DFT results

Formula & Symmetry & Method & Remark & Energy of mixing from Mo3Si4 and Ta3Si4 in the I4/mmm structure [meV/atom] \\
\hline
Ta5MoSi8 & Amm2 & rMS-RPBEl & doubtful: it includes the strain energy of another functional's geometry & 1.192 \\